Calculated properties

r²SCAN run on tetragonal Nb3As (P4_2/n) finished: partial DOS of Nb 4d states at EF per eV and Nb atom = 0.69, partial DOS of As 4s states at EF per eV and As atom = 0.009, partial DOS of As 4p states at EF per eV and As atom = 0.087
r2SCAN+rVV10 run on rhombohedral NiPtTe3 (R-3m) finished: partial DOS of Ni 3d states at EF per eV and Ni atom = 0.54, partial DOS of Pt 5d states at EF per eV and Pt atom = 0.18, partial DOS of Te 5s states at EF per eV and Te atom = 0.021, partial DOS of Te 5p states at EF per eV and Te atom = 0.32
r²SCAN run on orthorhombic InNb2S4 (Imm2) finished: partial DOS of In 5s states at EF per eV and In atom = 0.039, partial DOS of In 5p states at EF per eV and In atom = 0.047, partial DOS of Nb 4d states at EF per eV and Nb atom = 0.97, partial DOS of S 3p states at EF per eV and S atom = 0.10
r²SCAN run on tetragonal Ti5Ir4Pd (P4/mmm) finished: partial DOS of Ti 3d states at EF per eV and Ti atom = 1.12, partial DOS of Ir 5d states at EF per eV and Ir atom = 0.35, partial DOS of Pd 4d states at EF per eV and Pd atom = 0.33
r²SCAN run on MgRh4Ge6 (I-42m) finished: partial DOS of Rh 4d states at EF per eV and Rh atom = 0.14, partial DOS of Ge 4s states at EF per eV and Ge atom = 0.021, partial DOS of Ge 4p states at EF per eV and Ge atom = 0.12
r²SCAN run on rhombohedral YNi4As2 (R-3m) finished: partial DOS of Y 4d states at EF per eV and Y atom = 0.36, partial DOS of Ni 3d states at EF per eV and Ni atom = 0.67, partial DOS of As 4s states at EF per eV and As atom = 0.024, partial DOS of As 4p states at EF per eV and As atom = 0.24
r²SCAN run on cubic Ca6Mg2Rh (Fm-3m) finished: partial DOS of Ca 3d states at EF per eV and Ca atom = 0.58, partial DOS of Rh 4d states at EF per eV and Rh atom = 0.13
r²SCAN run on Sc4MgRh2 (R-3m) finished: partial DOS of Sc 3d states at EF per eV and Sc atom = 0.90, partial DOS of Rh 4d states at EF per eV and Rh atom = 0.16
r²SCAN run on orthorhombic Hf2Si (Pnma) finished: partial DOS of Hf 5d states at EF per eV and Hf atom = 0.95, partial DOS of Si 3p states at EF per eV and Si atom = 0.20
r²SCAN run on orthorhombic CaPdCd (Pnma) finished: partial DOS of Ca 3d states at EF per eV and Ca atom = 0.35, partial DOS of Pd 4d states at EF per eV and Pd atom = 0.11, partial DOS of Cd 4d states at EF per eV and Cd atom = 0.007
r2SCAN+rVV10 run on Cu3P2S8 (P-3m1) finished: partial DOS of Cu 3d states at EF per eV and Cu atom = 0.058, partial DOS of P 3p states at EF per eV and P atom = 0.004, partial DOS of S 3p states at EF per eV and S atom = 0.037
r²SCAN run on YPtAl11 (C2/m) finished: partial DOS of Y 4d states at EF per eV and Y atom = 0.76, partial DOS of Pt 5d states at EF per eV and Pt atom = 0.24, partial DOS of Al 3p states at EF per eV and Al atom = 0.26
r2SCAN+rVV10 run on Rb2SnI5 (Cm) finished: partial DOS of Sn 5s states at EF per eV and Sn atom = 0.44, partial DOS of Sn 5p states at EF per eV and Sn atom = 0.045, partial DOS of I 5p states at EF per eV and I atom = 0.24
r²SCAN run on tetragonal La2Rh4InSb3 (P-4m2) finished: partial DOS of La 5d states at EF per eV and La atom = 0.68, partial DOS of La 4f states at EF per eV and La atom = 0.079, partial DOS of Rh 4d states at EF per eV and Rh atom = 0.54, partial DOS of In 5s states at EF per eV and In atom = 0.049, partial DOS of In 5p states at EF per eV and In atom = 0.49, partial DOS of Sb 5s states at EF per eV and Sb atom = 0.019
r²SCAN run on Y2TiNbSi2 (P-4m2) finished: partial DOS of Y 4d states at EF per eV and Y atom = 0.53, partial DOS of Ti 3d states at EF per eV and Ti atom = 0.87, partial DOS of Nb 4d states at EF per eV and Nb atom = 0.80, partial DOS of Si 3p states at EF per eV and Si atom = 0.11
r²SCAN run on cubic Sr4CaNb3O12 (Im-3m) finished: partial DOS of Sr 4d states at EF per eV and Sr atom = 0.054, partial DOS of Ca 3d states at EF per eV and Ca atom = 0.18, partial DOS of Nb 4d states at EF per eV and Nb atom = 1.41, partial DOS of O 2p states at EF per eV and O atom = 0.073
r²SCAN run on monoclinic Ca12Au5N2 (C2/m) finished: partial DOS of Ca 3d states at EF per eV and Ca atom = 0.27, partial DOS of Au 5d states at EF per eV and Au atom = 0.016, partial DOS of N 2p states at EF per eV and N atom = 0.12
r²SCAN run on Sc6Zn5Ge (Cmmm) finished: partial DOS of Sc 3d states at EF per eV and Sc atom = 1.29, partial DOS of Zn 3d states at EF per eV and Zn atom = 0.022, partial DOS of Ge 4s states at EF per eV and Ge atom = 0.008, partial DOS of Ge 4p states at EF per eV and Ge atom = 0.14
r²SCAN run on orthorhombic BaAu4Sn (Cmcm) finished: partial DOS of Ba 5d states at EF per eV and Ba atom = 0.20, partial DOS of Au 5d states at EF per eV and Au atom = 0.040, partial DOS of Sn 5s states at EF per eV and Sn atom = 0.070, partial DOS of Sn 5p states at EF per eV and Sn atom = 0.30
r²SCAN run on LaMg2SnSi (I4mm) finished: partial DOS of La 5d states at EF per eV and La atom = 0.96, partial DOS of La 4f states at EF per eV and La atom = 0.14, partial DOS of Sn 5s states at EF per eV and Sn atom = 0.071, partial DOS of Sn 5p states at EF per eV and Sn atom = 0.41, partial DOS of Si 3p states at EF per eV and Si atom = 0.39
r²SCAN run on rhombohedral Sc4Rh3Pt (R-3m) finished: partial DOS of Sc 3d states at EF per eV and Sc atom = 0.35, partial DOS of Rh 4d states at EF per eV and Rh atom = 0.54, partial DOS of Pt 5d states at EF per eV and Pt atom = 0.31
r²SCAN run on tetragonal Ca5Mg3 (P4/mmm) finished: partial DOS of Ca 3d states at EF per eV and Ca atom = 0.88
r²SCAN run on tetragonal BaAu3Ga (P4/nmm) finished: partial DOS of Ba 5d states at EF per eV and Ba atom = 0.27, partial DOS of Au 5d states at EF per eV and Au atom = 0.048, partial DOS of Ga 4s states at EF per eV and Ga atom = 0.045, partial DOS of Ga 4p states at EF per eV and Ga atom = 0.43
r²SCAN run on tetragonal La2Pt3GaAl4 (P-4m2) finished: partial DOS of La 5d states at EF per eV and La atom = 0.98, partial DOS of La 4f states at EF per eV and La atom = 0.095, partial DOS of Pt 5d states at EF per eV and Pt atom = 0.27, partial DOS of Ga 4s states at EF per eV and Ga atom = 0.042, partial DOS of Ga 4p states at EF per eV and Ga atom = 0.26, partial DOS of Al 3p states at EF per eV and Al atom = 0.58